| formula | space group | theory | incompressibility [GPa] |
|---|---|---|---|
| YMn3O5 | No. 166 | r²SCAN | 146 |
| Fe9Pd9Pt8 | No. 83 | r²SCAN | 203 |